GGA-PBEsol run on Hg5Se4Te (P3m1) finished: volume = 30.2 Å³/atom
GGA-PBEsol run on FeCo3Pd (P21/m) finished: volume = 11.6 Å³/atom
GGA-PBEsol run on Pd3S (palladium sulfide) (Cmcm), ε_[100] = +1.5%, uniaxial finished: volume = 15.1 Å³/atom
r²SCAN run on V11Co intermetallic (Immm), ε_[001] = -2.4%, uniaxial finished: volume = 12.8 Å³/atom
PET-MAD-S 1.6 (machine-learned potential) run on Ag5HCl4 (I4/mmm) finished: volume = 19.4 Å³/atom
PET-MAD-S 1.6 (machine-learned potential) run on Sc3AlIn2F14 (scandium aluminum indium fluoride) (Imm2) finished: volume = 13.5 Å³/atom
GGA-PBEsol run on Co10CuRu (Cm) finished: volume = 10.7 Å³/atom
PET-MAD-S 1.6 (machine-learned potential) run on Pt2ZnIn2 (P-3m1), at 8 GPa finished: volume = 17.5 Å³/atom
GGA-PBEsol run on Os5Ir (Amm2) finished: volume = 13.9 Å³/atom
SCAN+rVV10 run on Pt2In intermetallic (P63/mmc), at 15 GPa finished: volume = 15.4 Å³/atom
SevenNet-l3i5 (machine-learned potential) run on VCr2AlB4 (vanadium chromium aluminum boride) (Pmmm) finished: volume = 8.9 Å³/atom
AM05 run on NaBaCdBi intermetallic (F-43m) finished: volume = 32.9 Å³/atom
SevenNet-0 (machine-learned potential) run on HfW4Si3C8 (P3m1), +3% biaxial strain in the (0001) plane (remark: doubtful: it relaxed to a cell whose proportions differ from the given one's by over 8%) finished: volume = 11.5 Å³/atom
HSE run on antifluorite dimagnesium germanide (Fm-3m), ε_[001] = -1%, uniaxial finished: volume = 21.4 Å³/atom
GGA-PBEsol run on MgIn2 intermetallic (I4/mmm), ε_[110] = +4.5%, uniaxial finished: volume = 23.7 Å³/atom
GGA-PBEsol run on NiGaSi2O6 (R3), R3 order with 100% unlike pairs finished: volume = 8.6 Å³/atom